DFT results

We ran r2SCAN meta-GGA on Ti$_2$CoCu in I4/mmm, No. 139 (remark: doubtful) and found that its lowest optical phonon at the zone centre (negative if imaginary) is 127.0 cm⁻¹.

We ran r2SCAN meta-GGA on LuCuO$_3$ in Pm$\bar{3}$m, No. 221 and found that its Poisson's ratio (Hill average) is 0.308, its longitudinal speed of sound in a polycrystal is 6.058 km/s, its transverse speed of sound in a polycrystal is 3.191 km/s and its elastic Debye temperature is 487.3 K.

We ran rVV10 on HfTiZr4In4 in P4/m (remark: doubtful: it includes the strain energy of another functional's geometry) and found that its formation energy is -0.06 eV/atom.

When In$_4$NAs$_2$Sb in R3m, No. 160 is calculated with r2SCAN meta-GGA, the density of states within about 0.2 eV of the Fermi level is 0.109 states/eV per atom.

When SrAu3Pb in P4/nmm (on the lattice of SrAu3Ge) is calculated with r2SCAN+rVV10+SOC, the computed band gap is 0.00 eV.

When SrAu$_2$Sn$_2$ in P4/nmm, No. 129 is calculated with N12, the volume is 24.8 Å³/atom.

We ran PET-OMat-S (machine-learned potential) on Co$_5$Al in P4/mmm, No. 123 and found that its formation energy is -0.11 eV/atom.

We ran r2SCAN meta-GGA on Fe$_3$CuPtNi$_7$ in Pmmm, No. 47 (remark: doubtful: it includes the strain energy of another functional's geometry) and found that its formation energy is -0.12 eV/atom.